According to DFT-PBEsol, CsCu3SSe (P3m1) has a heat of formation of -0.45 eV/atom.
According to PET-MAD-S 1.6 (machine-learned potential), Cd2GeSiAs4 (I-42m) has a heat of formation of -0.11 eV/atom.